Calculated properties

When thermal ALD of Pt on Pt(111) from Pt(MeCp)(CH3)3, then HI, then H2 (doses: 10 Pa for 2 s then 100 Pa for 10 s then 100 Pa for 10 s, with 5 s purges) is calculated with a mean-field microkinetic model on optB88-vdW//rev-vdW-DF2 (worse than guessing on published processes) (remark: this model missed its lab check; the model has no sink for the precursor's carbon, so any that stays limits growth; no growth of Pt; that may be false, as this functional puts deposition too far uphill), the net Pt growth per cycle (100 °C) is 0.055 atoms/nm² and the net Pt growth per cycle (200 °C) is 0.00 atoms/nm².